Simulation summary

m-O2Zr, Nb-H pair (Nb_Zr–H_i), charge 0, atom: Nb with 1 H at 1.71 Å and 7 O at 1.96 to 2.31 Å, part of the defect | HSE06 ΔSCF on r2SCAN geometries (remark: such values missed their lab check, which had only other elements) | Nb 3d binding energy minus that of niobium substituting for zirconium in charge state +1 -1.34 eV